Calculated properties

compound & case & theory & remark & E$_{CBM}$ - E(0/1−) [eV] & E$_{CBM}$ - E(1−/2−) [eV] & E(0/1−) - E$_{VBM}$ [eV] & E(1−/2−) - E$_{VBM}$ [eV] \\
\hline
O_i in a-InGaZnO$_4$ (quench rate 270 K/ps) & at a site where it rests at charge 0 as a peroxide ion, with O bonded to Zn at 1.91 Å, Ga at 2.05 Å, and O bonded to Ga at 1.98 Å, Zn at 1.99 Å & HSE06 & a learned potential made the glass; not checked against measurements, and a related check on crystals missed; a single hole may be bound too weakly; one site in one model & 1.10 & 1.10 & 1.35 & 1.35 \\